Co1 Pd1 (Pm-3m, no. 221)
functional: DFT (r2SCAN)
density of states N(E) averaged over approximately E_F ± 0.2 eV: 0.738 states/eV per atom
average band velocity magnitude at E_F: 3.999 10⁵ m/s
spin polarization near the Fermi level: -76.73 %
max. atomic spin moment m_s: 2.183 μ_B
measured: Co1 Pd1 (phase not stated): ordered moment = 1.97 μB (for Co, neutron diffraction)

ordered Hf0.5Ti0.5VSi2 (R3m, no. 160), keeping the HfTa2TiSi4 lattice
functional: DFT (PBEsol)
density of states N(E) averaged over approximately E_F ± 0.2 eV: 0.818 states/eV per atom